DFT results

crystal	case	theory	Al-P distance (bond to the leaving group) [Å]	magnitude of the imaginary frequency [cm-1]
first transition state (TS1) for OH⁻ attack on Al(OH)2(H2O)-PH2 (a cluster representing AlP) leading to Al–P bond rupture in water	3 further explicit waters, etchant at 1 mol/L, hydrolysis; at this point: Al-P breaks	B3LYP-D4/C-PCM	3.498	90